Computed values

When the reaction Hf(NEtMe)4 → Hf(NEtMe)3* + NEtMe* (opening one of the surface's Si-Si bonds; Hf(NEtMe)4 = tetrakis(ethylmethylamido)hafnium) on 2×1-reconstructed Si(100) with both atoms of each dimer terminated by one Cl apiece (simulation cell cross-section 1.18 nm²) is calculated with HSE06-D3(BJ)//r2SCAN+rVV10 (remark: not checked against measurements), the final-state energy with products adsorbed, relative to reactants at infinite separation is 1.33 eV.

When the initial uptake of MoO2Cl2 with no inhibitor on bare Rh(111) versus amorphous HfO2 with 6.7 OH per nm² (precursor at 10 Pa) is calculated with transition-state theory on optB88-vdW//r2SCAN+rVV10 (no better than guessing on published processes) (remark: r2SCAN+rVV10 missed its lab check on sticking probabilities; first steps on ideal surfaces, not a film's selectivity; one patch of a glass that a learned potential made; this approach missed its lab check on selectivity; uptake on Rh(111) may be too high), the decadic logarithm of the uptake rate ratio r(Rh(111))/r(HfO2) at 250 °C is 0.0 and the decadic logarithm of the uptake rate ratio r(Rh(111))/r(HfO2) at 400 °C is 0.0.

When the reaction [C2H5O]* + MoF6 → F* + [C2H5O]MoF5* at a full inhibitor layer of ethanol (bound by EtOH → C2H5O* + ½ H2; 6.7 per nm²), less one molecule per cell, on pristine W(110) (simulation cell cross-section 1.48 nm²) is calculated with optB88-vdW//r2SCAN+rVV10 (remark: not checked against measurements; other bonds change too; the reference layer relaxed to a lower form), the final-state energy with products adsorbed, relative to reactants at infinite separation is -2.51 eV and the ΔEr for non-interacting reactants going to non-interacting products is -0.37 eV.

When the reaction [CH3S]* + HfCl4 → Cl* + [CH3S]HfCl3 at a full inhibitor layer of methanethiol (bound by MeSH + OH* → CH3S* + H2O; 3.3 per nm²), less one molecule per cell, on non-crystalline HfO2 with 6.7 surface OH groups per square nanometer (simulation cell cross-section 1.19 nm²) is calculated with r2SCAN+rVV10 (remark: not checked against measurements; one patch of a glass that a learned potential made), the ΔEr for non-interacting reactants going to non-interacting products is 0.07 eV.

When the reaction Ru(tmm)(CO)3 → C7H5O3Ru* + H* (by C-H scission; Ru(tmm)(CO)3 = tricarbonyl(trimethylenemethane)ruthenium) at a full inhibitor layer of (dimethylamino)dimethyl(octyl)silane (bound by SiMe2(nOct)(NMe2) → SiC12H28N* + ½ H2; 1.9 per nm²), less one molecule per cell, on pristine Ru(0001) (in-plane cell area 1.57 nm², pressure of the gas 10 Pa) is calculated with transition-state theory on r2SCAN+rVV10 (remark: not checked against measurements; assumes that the H is carried off; from a constrained structure, not a true saddle; the reference layer relaxed to a lower form; the top may be a constrained point on the way into the layer; with estimated vibrations), the base-10 logarithm of the per-site net rate in s⁻¹ at 150 °C, assuming no competing reactions is 3.6, the base-10 logarithm of the per-site net rate in s⁻¹ at 250 °C, assuming no competing reactions is 2.6 and the base-10 logarithm of the per-site net rate in s⁻¹ at 350 °C, assuming no competing reactions is 2.0.

We ran r2SCAN+rVV10 on the reaction Hf(MeCp)2Me2 → C14H19Hf* + H* (by C-H scission; Hf(MeCp)2Me2 = dimethylbis(methylcyclopentadienyl)hafnium) at a full inhibitor layer of butanethiol (bound by BuSH → C4H9S* + ½ H2; 6.1 per nm²), less one molecule per cell, on pristine Cu(111) (simulation cell cross-section 1.48 nm²) (remark: not checked against measurements; an unconfirmed saddle) and found that its apparent barrier (transition state vs. separated reactants) is 2.30 eV, its energy barrier with respect to the adsorbed state is 2.96 eV and its inhibitor-induced shift in transition-state energy (inhibited minus uninhibited surface, each at its best site) is 2.19 eV.

We ran transition-state theory on optB88-vdW//r2SCAN+rVV10 on the reaction C8H10N* + H2 → PhNMe2 + H* at a full inhibitor layer of N,N-dimethylaniline (bound by PhNMe2 → C8H10N* + ½ H2; 2.2 per nm²) on bare TiN(100) (1.78 nm² cell, gas at 10 Pa) (remark: r2SCAN+rVV10 missed its lab check on layers' densities and losses) and found that its base-10 logarithm of the per-site net rate in s⁻¹ at 150 °C, assuming no competing reactions is -8.4, its base-10 logarithm of the per-site net rate in s⁻¹ at 250 °C, assuming no competing reactions is -5.2, its base-10 logarithm of the per-site net rate in s⁻¹ at 350 °C, assuming no competing reactions is -3.5 and its base-10 logarithm of the per-site net rate in s⁻¹ at 450 °C, assuming no competing reactions is -2.7.

When H2 adsorbed on amorphous SiO2 with 4.1 OH per nm², carrying the product of O-H* + Ru(acac)2(CO)2 → O-Ru(acac)(CO)2* + Hacac (in-plane cell area 1.45 nm², pressure of the gas 10 Pa) is calculated with transition-state theory on optB88-vdW//r2SCAN+rVV10 (remark: not checked against measurements; one patch of a glass that a learned potential made; the precursor's own reaction is doubtful; the slab has a lower form), the log10 of the equilibrium site occupancy (fraction of sites) by the intact molecule at 250 °C, neglecting reactions is -5.1.

When the reaction O-H* + HfCp(NMe2)3 → O-Hf(NMe2)3* + CpH (HfCp(NMe2)3 = (cyclopentadienyl)tris(dimethylamido)hafnium) on (0001) facet of hexagonal La2O3 bearing 10.0 hydroxyl (OH) groups per square nanometer (in-plane cell area 1.20 nm², pressure of the gas 10 Pa) is calculated with transition-state theory on HSE06-D3(BJ)//r2SCAN+rVV10 (remark: r2SCAN+rVV10 missed its lab check on sticking probabilities; a lower path may exist; includes a rearrangement of the surface; other bonds change too; the slab has a lower form; the surface has many forms, and lower ones may exist; with estimated vibrations), the base-10 logarithm of the per-site net rate in s⁻¹ at 150 °C, assuming no competing reactions is 3.9, the base-10 logarithm of the per-site net rate in s⁻¹ at 250 °C, assuming no competing reactions is 2.4, the base-10 logarithm of the per-site net rate in s⁻¹ at 350 °C, assuming no competing reactions is 1.2 and the base-10 logarithm of the per-site net rate in s⁻¹ at 450 °C, assuming no competing reactions is 0.2.

We ran transition-state theory on rev-vdW-DF2//r2SCAN+rVV10 on H2 adsorbed on amorphous Al2O3 with 7.2 OH/nm², functionalized by O-H* + MoO2Br2 → O-MoO2Br* + HBr (in-plane cell area 1.11 nm², pressure of the gas 10 Pa) (remark: not checked against measurements; one patch of a glass that a learned potential made; the slab has a lower form) and found that its log10 of the equilibrium site occupancy (fraction of sites) by the intact molecule at 250 °C, neglecting reactions is -7.9.

We ran transition-state theory on optB88-vdW//r2SCAN+rVV10 on the reaction [C6H6N]* + HfCl4 → Cl* + [C6H6N]HfCl3 at a full inhibitor layer of aniline (bound by aniline → C6H6N* + ½ H2; 3.0 per nm²) on pristine Rh(111) (in-plane cell area 0.99 nm², pressure of the gas 10 Pa) (remark: not checked against measurements; from a constrained structure, not a true saddle; its electronic state is in doubt; r2SCAN+rVV10's magnetism here may be an artefact; with estimated vibrations) and found that its Arrhenius activation energy at 250 °C, relative to the adsorbed state is 0.47 eV, its log k (base 10, k in s⁻¹) for the surface reaction from the adsorbed state at 250 °C is 8.5, its log10 of the rate constant of the reverse reaction in s⁻¹ at 250 °C is 5.5 and its base-10 logarithm of the reactive sticking coefficient, 250 °C is -0.6.

We ran rev-vdW-DF2//r2SCAN+rVV10 on the reaction N-H* + Cu(dmap)2 → N-Cu(dmap)* + Hdmap (Cu(dmap)2 = bis(1-dimethylamino-2-propoxo)copper) on amorphous Si3N4 with surface densities of 4.3 NH2 and 4.3 NH per nm² (simulation cell cross-section 2.33 nm²) (remark: not checked against measurements; its edge-sharing tetrahedra may be unusually reactive; one patch of a glass that a learned potential made; the slab has a lower form) and found that its final-state energy with products adsorbed, relative to reactants at infinite separation is -0.67 eV, its ΔEr for non-interacting reactants going to non-interacting products is 0.26 eV and its energy of desorption of the volatile product is 0.93 eV.

We ran transition-state theory on ωB97M-V//r2SCAN+rVV10 on the reaction C2H5O* + H2O → EtOH + OH* at a full inhibitor layer of ethanol (bound by EtOH + OH* → C2H5O* + H2O; 3.4 per nm²) on model native oxide of W: a-WO3, 4.1 OH nm⁻² (in-plane cell area 1.46 nm², pressure of the gas 10 Pa) (remark: r2SCAN+rVV10 missed its lab check on layers' densities and losses; a lower path may exist; one patch of a glass that a learned potential made) and found that its Arrhenius activation energy at 250 °C, relative to the adsorbed state is 1.48 eV, its log k (base 10, k in s⁻¹) for the surface reaction from the adsorbed state at 250 °C is 0.9, its log10 of the rate constant of the reverse reaction in s⁻¹ at 250 °C is 9.3 and its base-10 logarithm of the reactive sticking coefficient, 250 °C is -11.7.

When the reaction Ru(dmpd)* + H2 → RuH(dmpd)* + H* (with that H on an atom that held the fragment) on Cu2O(100) with 5.6 bridging OH per nm² (a model of copper's native oxide), carrying the product of O-H* + Ru(dmpd)2 → O-Ru(dmpd)* + Hdmpd (1.43 nm² cell) is calculated with r2SCAN+rVV10 (remark: not checked against measurements; the precursor's own reaction is doubtful; the reference surface relaxed to a lower form), the energy change from isolated reactants to adsorbed products, surface annealed is -0.42 eV.

We ran transition-state theory on optB88-vdW//r2SCAN+rVV10 on the reaction Ru(tmm)(CO)3 → Ru(tmm)(CO)3* (between the inhibitors; Ru(tmm)(CO)3 = tricarbonyl(trimethylenemethane)ruthenium) at a full inhibitor layer of (dimethylamino)trimethylsilane (bound by SiMe3(NMe2) → SiC5H14N* + ½ H2; 2.0 per nm²) on pristine Mo(110) (in-plane cell area 1.54 nm², pressure of the gas 10 Pa) (remark: not checked against measurements; from a constrained structure, not a true saddle; its electronic state is in doubt; the inhibitors move aside, over an unknown barrier; the top may be a constrained point on the way into the layer; with estimated vibrations) and found that its base-10 logarithm of the per-site net rate in s⁻¹ at 150 °C, assuming no competing reactions is -3.3 and its base-10 logarithm of the per-site net rate in s⁻¹ at 250 °C, assuming no competing reactions is -3.2.

When the reaction Ge-H* + SiH3Cl → Ge-SiH3* + HCl on H-terminated Si0.5Ge0.5(100)-(2×1) (one H per dimer atom) (simulation cell cross-section 1.22 nm²) is calculated with ωB97M-V//r2SCAN+rVV10 (remark: not checked against measurements; one random arrangement of the alloy), the final-state energy with products adsorbed, relative to reactants at infinite separation is 0.31 eV, the ΔEr for non-interacting reactants going to non-interacting products is 0.51 eV and the energy of desorption of the volatile product is 0.20 eV.

When the initial uptake of MoF6 with no inhibitor on bare Mo(110) versus hydroxylated monoclinic HfO2(-111), with 2.3 terminal OH and 2.3 bridging OH per nm² (under 10 Pa of precursor) is calculated with transition-state theory on optB88-vdW//r2SCAN+rVV10 (no better than guessing on published processes) (remark: r2SCAN+rVV10 missed its lab check on sticking probabilities; first steps on ideal surfaces, not a film's selectivity; the reference surface relaxed to a lower form; this approach missed its lab check on selectivity; uptake on Mo(110) may be too high; uptake on crystalline HfO2 may be too high), the log10 of the uptake rate on Mo(110) over that on crystalline HfO2 (250 °C) is 0.0, the log10 of the uptake rate on Mo(110) over that on crystalline HfO2 (400 °C) is 0.0 and the log10 of the uptake rate on Mo(110) over that on crystalline HfO2 (550 °C) is 0.0.

We ran transition-state theory on rev-vdW-DF2//r2SCAN+rVV10 on the reaction O-H* + Hf(NMe2)4 → O-Hf(NMe2)3* + HNMe2 (Hf(NMe2)4 = tetrakis(dimethylamido)hafnium) at a full inhibitor layer of bis(dimethylamino)dimethylsilane (bound by SiMe2(NMe2)2 + H* → SiC4H12N* + C2H7N; 2.8 per nm²) on OH-covered wurtzite CoO(0001) (5.7 bridging OH/nm²) as a model for the native oxide on Co (in-plane cell area 1.40 nm², pressure of the gas 10 Pa) (remark: not checked against measurements; from a constrained structure, not a true saddle; this method nearly closes the oxide's gap; with estimated vibrations) and found that its log k (base 10, k in s⁻¹) for the surface reaction from the adsorbed state at 250 °C is -46.1.